First-principles data

1. Cs4CrTe4 in I-42m: HSE06 magnetization M 0.2 μ_B/atom
2. Na2VS2F in C2/m, at 4 GPa: PBEsol magnetization M 0.0 μ_B/atom
3. Co4Ga3Ge in P4/mmm: r²SCAN magnetization M 0.3 μ_B/atom
4. Ba2FeO5 in I4mm, spins parallel: PBEsol magnetization M 0.3 μ_B/atom
5. Co3Cu3Sn2 in Pmmm, +1% uniaxial strain along [010]: PBEsol magnetization M 0.2 μ_B/atom
6. Sm2CrMoO8 in I-4m2, uniaxial [001] strain of +4.5%, laterally clamped: HISS magnetization M 1.0 μ_B/atom
7. FeAg3F7 in Cmmm: SCAN+rVV10 magnetization M 0.4 μ_B/atom
8. K3MoS4 in I-43m: r²SCAN magnetization M 0.1 μ_B/atom
9. FeAl in Pm-3m, biaxial ε_∥ = +0.8%, (111) plane: rev-vdW-DF2 magnetization M 0.3 μ_B/atom
10. RbTiSe2 in C2/c: vdW-DF-C09 magnetization M 0.2 μ_B/atom
11. SrMg2NiF8 in P2/m, collinear up-up-down state: LDA+U magnetization M 0.1 μ_B/atom
12. CsCuCoS2 in I-4m2, ε_[001] = +3%, uniaxial: optB86b-vdW magnetization M 0.5 μ_B/atom
13. Cr2TiVN4 in Cm: PBEsol magnetization M 0.0 μ_B/atom
14. LaCr2Si2 in I4/mmm: r²SCAN+SOC (remark: not the ground state; doubtful) magnetization M 1.1 μ_B/atom
15. Fe2Ga2Se5 in P-3m1: PBEsol+SOC (remark: not the ground state) magnetization M 0.8 μ_B/atom
16. Sr3Fe2SnO9 in P-3m1: PBEsol magnetization M 0.5 μ_B/atom
17. ZrV2SiC4 in P3m1, same cell size and shape as ZrMo2SiC4: r²SCAN magnetization M 0.2 μ_B/atom
18. RbPrSe2 in R-3m, at 1.5 GPa: HSE06 magnetization M 0.5 μ_B/atom
19. TiCo2 in I41/amd: PBEsol magnetization M 0.0 μ_B/atom
20. HfFeBC in P4/nmm, +4.5% biaxial strain in (001), no Poisson relaxation: r²SCAN (remark: not the ground state) magnetization M 0.5 μ_B/atom
21. MnSnSe4 in P2/m, spin spiral with a rotation angle of 90°: HISS magnetization M 0.0 μ_B/atom
22. LaIrSbO6 in P312: MS-B86bl magnetization M 0.1 μ_B/atom
23. Hf2TaV3C4 in P-3m1: PBEsol magnetization M 0.2 μ_B/atom
24. H4MnO2Cl2 in C2/m, uniaxial [001] strain of +3%, laterally clamped: mBJ (remark: not the ground state) magnetization M 0.6 μ_B/atom
25. FeCoPd4Si10 in C2/m: HSE12s magnetization M 0.2 μ_B/atom
26. Nb2CrFe3 in P6_3/mmc, uniaxial [0001] strain of +2.4%, laterally clamped: PBEsol magnetization M 0.3 μ_B/atom
27. Pt4AuNi5 in P4/mmm, FM state: r²SCAN magnetization M 0.6 μ_B/atom
28. FeB in Pnma, collinear uudd ordering: PBEsol+SOC magnetization M 0.0 μ_B/atom [lab value: FeB (FeB type, Pnma): saturation moment per atom = 0.56 μB (bulk magnetic measurements)]
29. Ti2Fe2Ir2SnAl in P-4m2, -1% uniaxial strain along [110]: HISS magnetization M 0.1 μ_B/atom
30. ordered Zr0.5Ti0.5Co in Fm-3m, -2.4% biaxial strain in (111), no Poisson relaxation: r²SCAN magnetization M 0.5 μ_B/atom
31. NiZrO3 in R-3: WC magnetization M 0.4 μ_B/atom
32. CuFeBr2I2 in P1: PBEsol+SOC magnetization M 0.0 μ_B/atom